DFT results

r²SCAN gives Mn3W3Si2 (R32) (remark: doubtful: a missing or small moment may come from starting with too little spin, or none) an E_mix (ref. Mn3Si and W3Si, both Pm-3n) of 61.34 meV atom⁻¹.